Crystal  Space group  System  Theory  Remark  Result
InGaZnO₄ (amorphous, quench rate = 3 K/ps)  -  O atom (bonded to 1 In, 1 Ga and 1 Zn; to 1 In, 1 Ga and 2 Zn without the defect; 2.71 Å from the defect) at an O vacancy (charge +2; the missing O was bonded to 1 In, 2 Ga and 1 Zn; nearest metals In at 2.2 Å, Zn at 2.4 Å, Ga at 2.5 Å, Ga at 2.8 Å and In at 3.1 Å)  r²SCAN  not checked against measurements; a learned potential made the glass; without the cell's charged background, about 0.2 eV higher per unit of positive charge; with the core hole its sign may differ  O 1s BE shift (initial state only) vs. mean O BE of the defect-free film 0.23 eV; initial-state O 1s core-level shift (CLS) from the same atom's binding energy in the pristine structure 0.20 eV
Zr5Sb4  P63/mcm  r2SCAN structure  GGA-PBEsol  -  ρλ along the a axis at constant λ 27.0 ×10⁻¹⁶ Ω m²; (ρ₀λ)_c, constant mean free path 12.8 ×10⁻¹⁶ Ω m²; ratio λ/⟨σ⟩ of mean free path to direction-averaged conductivity (constant λ) 19.7 ×10⁻¹⁶ Ω m²
delta-Pd2Al3  P-3m1  (11-20) top surface, current in that plane and perpendicular to [0001], single crystal with fully diffuse surfaces  r2SCAN + a Boltzmann size-effect model  not checked against measurements; its bulk resistivity comes from a calculation that missed its lab check  295 K resistivity of a square nanowire, 5 nm × 5 nm cross-section 28.7 μΩ·cm; 295 K resistivity of a square nanowire, 10 nm × 10 nm cross-section 17.2 μΩ·cm; 295 K resistivity of a square nanowire, 20 nm × 20 nm cross-section 11.3 μΩ·cm
gas-phase dissociative electron attachment e⁻ + AlMe2Br → AlMeBr⁻ + CH3  -  -  r2SCAN-D4//ωB97X-D3(BJ)  not checked against measurements  0 K thermochemical threshold energy 1.81 eV
GaAs (F-43m) with Cd replacing 1.56% of the Ga atoms (3.4×10²⁰ cm⁻³)  -  periodic array of neutral dopants, at the undoped r2SCAN lattice, no spin-orbit coupling  TASK on r2SCAN geometries  not checked against measurements  Fermi level depth below the valence band maximum (undoped host, rigid-band approximation, same hole concentration) 0.151 eV; rigid-band DOS at E_F of the host at the same p-type carrier concentration 3.5e+21 per eV per cm³
gas-phase reaction SiF3(NH2) → SiF2(NH2) + F  -  -  r2SCAN-D4//PBE0-D3(BJ)  -  bond dissociation enthalpy (BDE) at 298 K 663.5 kJ mol⁻¹
polar Pca2₁ Hf₀.₅Zr₀.₅O₂ containing Sc on 6.25% of cation sites together with compensating O-site vacancies on 1.56% of O sites  -  (001) film at -1% biaxial strain, one quasi-random Hf15Zr15Sc2O63 cell, single domain, axis 1 the long one and 3 along the polarization as counted from fluorite  r2SCAN+rVV10  -  clamped-ion piezoelectric coefficient e33 0.63 C m⁻²; e33 (internal-strain contribution) -1.64 C m⁻²; frozen-ion elastic constant C33 444 GPa
free-standing 2H-MoS₂ monolayer with H at the S site  -  -  HSE06  such values missed their lab check  transition level ε(+1/0) measured from the VBM 0.66 eV; transition level ε(+1/0) measured down from the CBM 1.56 eV; CTL (+1/0) w.r.t. vacuum -5.71 eV; transition level ε(0/−1) measured from the VBM 1.62 eV; transition level ε(0/−1) measured down from the CBM 0.60 eV; CTL (0/-1) w.r.t. vacuum -4.75 eV
Si at the coincidence interface of Ir(111) with O-terminated α-quartz SiO2(0001)  -  one solute atom per 0.83 nm², matched at 13:4 surface cells, rotated by 13.9°, SiO2 strained by -0.4% and -0.4%  GGA-PBEsol  not checked against measurements; an idealized interface, with no sites tried inside the SiO2; the partner has distorted; a lower, rearranged form isn't counted  segregation energy at the most stable site, relative to a substitutional site in bulk Ir (negative = favorable segregation) -2.85 eV
amorphous SiOₓ with x = 1.75 (modelled as Si40O70)  -  reaction Si-O + HF → Si-F + H-O of one molecule with one Si-O bond, at one 1.62 Å bond picked as typical, with the attacked Si bonded to 4 O, and the leaving O to 2 Si at an angle of 125° to the bond  r2SCAN+rVV10  not checked against measurements; the glass is a bond-switching model  ΔE(free molecule + empty glass → pre-reaction complex) -0.48 eV
the reaction Mo(N(CH3)2)4(g) + 4 SiH3Cl(g) → MoSi2(s) + 4 CH3NCH2(g) + 2 SiCl2(g) + 8 H2(g)  -  -  rev-vdW-DF2  this method missed its lab check, putting depositions too far uphill  electronic reaction energy ΔE_r 4.04 eV; reaction free energy ΔG(T = 200 °C, p_i = 1 bar for each gas) -2.53 eV; reaction free energy ΔG(T = 300 °C, p_i = 1 bar for each gas) -3.70 eV; reaction free energy ΔG(T = 400 °C, p_i = 1 bar for each gas) -4.88 eV
gas-phase dissociative electron attachment e⁻ + RhCp → Rh⁻ + Cp  -  -  PBE0-D3(BJ)//ωB97X-D3(BJ)  not checked against measurements; an atom's spin-orbit lowering may be too small  0 K thermochemical threshold energy 2.17 eV